First-principles data

According to r2SCAN meta-GGA, Ta at the Σ19 (116)[1-10] symmetric tilt grain boundary in bcc Mo (substituting for Mo 1.1 Å from the boundary plane, one solute atom per 0.61 nm²) (remark: this method missed its lab check) has a segregation energy relative to a substitutional site in bulk Mo (negative = favorable segregation) of 0.06 eV.